Calculated properties

MgZn$_2$Al$_2$O$_6$ (magnesium zinc aluminum oxide) in R3m by SevenNet-l3i5 (machine-learned potential) (remark: without LO-TO splitting) → highest zone-center phonon 675 cm⁻¹
SrPdSb (strontium palladium antimonide) in P$\bar{6}$m2, +3% uniaxial strain along [1-100], other dimensions held by PBEsol → density of states within about 0.2 eV of the Fermi level 0.522 states/eV per atom, mean Fermi velocity 5.714 10⁵ m/s, uniaxial stress, positive in tension 3.722 GPa
Cd3SSeTe in #8 by HSE06 → theoretical smallest direct gap 1.347 eV
MgSnO$_3$ (magnesium tin oxide) in R$\bar{3}$c by PBEsol → theoretical band gap 2.2 eV; vs lab value: MgSnO3 (phase not stated): optical gap 3.38 eV (film, direct allowed, spray-deposited from 1:1 Mg:Sn solution, annealed at 500 C, Tauc plot)
calcite (CaCO$_3$) by GW (G₀W₀@HSE06) → theoretical smallest direct gap 9.039 eV
ScBi2SbS6 in P1, +2.4% uniaxial strain along [001] by HSE06 → theoretical smallest direct gap 2.514 eV
Hf2NbPt in Fm-3m by MACE-MPA-0 (machine-learned potential) → bulk modulus 204 GPa
BiIn$_3$Se$_6$ (bismuth indium selenide) in Pm, on the lattice of BiSb3Se6 by r2SCAN+D3(BJ) → mean distance to the nearest neighbour 2.691 Å, mean distance from the In site to its 6 nearest neighbours 2.866 Å
FeAuF$_6$ (iron gold fluoride) in R$\bar{3}$, on the lattice of RuAuF6 by r2SCAN+rVV10 → magnetic moment 0.4 μB per atom
ScGa$_3$N$_3$As in P3m1 by HSE06 → volume 15 Å³ per atom
LiYPdSi in F-43m by HSE06 → theoretical smallest direct gap 1.173 eV
ordered Mg$_{0.75}$Zn$_{0.25}$O in R$\bar{3}$m, -0.8% uniaxial strain along [1-100] by r2SCAN → lattice constant c 29.22 Å, density 4.503 g/cm³, mean distance to the nearest neighbour 2.089 Å, shortest distance from Zn to its first shell of neighbours 2.121 Å, longest distance from Zn to its first shell of neighbours 2.139 Å, mean transverse strain 0.175 %